LAK on r²SCAN geometries run on amorphous InGaZnO4 cooled from the melt at 270 K/ps, H atom (neighbours Ga at 1.62 Å (which has 3 O), In at 2.14 Å (4 O); nearest O at 2.78 and 2.81 Å) at an O vacancy holding one H (charge 0; as H on metal; the missing O was bonded to 2 In and 1 Ga; nearest metals Ga at 1.7 Å, In at 2.3 Å, In at 3.3 Å, Ga at 3.5 Å and Zn at 3.7 Å) (remark: a learned potential made the glass; this form is never the stable one in HSE06) finished: net s spin on the atom (in its PAW sphere) = 0.004 electrons